Simulation summary

compound  symmetry  system  theory  remark  result
Ba3GaN3  C2/m  (11-1) surface  r2SCAN  -  surface energy σ 0.47 J m-2
rhombohedral NdRbO2  #166  -  r2SCAN  4f moments left out  magnetic moment per atom 0.00 μ_B/atom
tetragonal Sc15N17  #107  -  r2SCAN+rVV10  -  magnetic moment per atom 0.00 μ_B/atom
monoclinic Ta7RuGd8O32  #5  -  r2SCAN  -  rigidity modulus 75 GPa; Young modulus 193 GPa
cubic Tl3VO4 (thallium(I) orthovanadate)  #217  -  r2SCAN  -  ΔE_f -1.60 eV atom⁻¹
rhombohedral V6LiO7  #148  -  r2SCAN  -  average surface energy of the equilibrium crystal shape 1.33 J m-2; area fraction of the dominant facet family in the Wulff shape 96 %; equilibrium morphology flatness 1; elongation of the equilibrium morphology 1.03; equilibrium morphology sphericity 0.82; 5 nm particle formation energy -2.221 eV atom⁻¹
Pd3S8  R-3  -  r2SCAN  -  ΔE_f -0.23 eV atom⁻¹
CdGa2SnN4  I-4  (121) surface  r2SCAN  -  surface energy σ 1.84 J m-2